Simulation summary

compound & space group & case & functional & result \\
\hline
Zr3HfO8 & Pmm2 & - & DFT-r2SCAN & lattice constant a 3.593 Å; unit-cell edge length b 7.184 Å; cell length c 5.212 Å \\
ordered ReSi$_{0.5}$Ge$_{0.5}$ & P2$_1$, no. 4 & (100) face, d$_{slab}$ = 14.5 Å & PET-OMAD-S (machine-learned potential) & γ$_{surf}$ 2.12 J/m^2 \\